HSE06 with spin–orbit coupling gives electrons in BaBi2Nb2O9 (space group I4/mmm) a Seebeck coefficient at 900 K (doping 1e+18 per cm³) of -682 μV/K, a Seebeck coefficient at 900 K (doping 1e+19 per cm³) of -484 μV/K, a Seebeck coefficient at 900 K (doping 1e+20 per cm³) of -290 μV/K and a Seebeck coefficient at 900 K (doping 1e+21 per cm³) of -111 μV/K. r²SCAN with spin–orbit coupling predicts that electron transport in hexagonal Ge₂Sb₂Te₅ (space group P-3m1, no. 164) (remark: The undoped crystal's own electrons and holes change the coefficient by 10 μV/K or more up to 10¹⁸ per cm³ at 300 K, up to 10¹⁹ at 600 K and up to 10²⁰ at 900 K, and the second set's often at heavier doping and lower temperature too. Those values, of which some even have their sign reversed, hang on the gap, and on giving electrons and holes the same relaxation time. r2SCAN usually makes a gap too narrow. HSE06 gives these bands a gap of 0.25 eV) has a Seebeck coefficient at 900 K (doping 1e+18 per cm³) of 55 μV/K, a Seebeck coefficient at 900 K (doping 1e+19 per cm³) of 0 μV/K and a Seebeck coefficient at 900 K (doping 1e+20 per cm³) of -208 μV/K. HSE predicts that electron transport in ErIr₃B₂ (space group P6/mmm, no. 191) has a Seebeck coefficient at 900 K (doping 1e+18 per cm³) of -14 μV/K, a Seebeck coefficient at 900 K (doping 1e+19 per cm³) of -14 μV/K, a Seebeck coefficient at 900 K (doping 1e+20 per cm³) of -14 μV/K and a Seebeck coefficient at 900 K (doping 1e+21 per cm³) of -14 μV/K. HSE06 with spin–orbit coupling predicts that hole carriers in LiCaN (space group Pnma, no. 62) has a Seebeck coefficient at 900 K (doping 1e+18 per cm³) of 866 μV/K, a Seebeck coefficient at 900 K (doping 1e+19 per cm³) of 668 μV/K, a Seebeck coefficient at 900 K (doping 1e+20 per cm³) of 470 μV/K and a Seebeck coefficient at 900 K (doping 1e+21 per cm³) of 276 μV/K. r²SCAN with spin–orbit coupling predicts that electron transport in Zn₅SeS₄ (space group P3m1, no. 156) has a Seebeck coefficient at 900 K (doping 1e+18 per cm³) of -422 μV/K, a Seebeck coefficient at 900 K (doping 1e+19 per cm³) of -230 μV/K and a Seebeck coefficient at 900 K (doping 1e+20 per cm³) of -87 μV/K. r²SCAN with spin–orbit coupling gives hole carriers in 33R-SiC a Seebeck coefficient at 900 K (doping 1e+18 per cm³) of 743 μV/K, a Seebeck coefficient at 900 K (doping 1e+19 per cm³) of 545 μV/K and a Seebeck coefficient at 900 K (doping 1e+21 per cm³) of 161 μV/K. HSE06 with spin–orbit coupling predicts that hole carriers in LaPdP (space group P6₃/mmc, no. 194) has a Seebeck coefficient at 900 K (doping 1e+19 per cm³) of -5 μV/K. HSE06 with spin–orbit coupling gives hole carriers in SrSnP (space group P4/nmm, no. 129) a Seebeck coefficient at 900 K (doping 1e+18 per cm³) of -7 μV/K, a Seebeck coefficient at 900 K (doping 1e+19 per cm³) of -7 μV/K and a Seebeck coefficient at 900 K (doping 1e+20 per cm³) of -7 μV/K.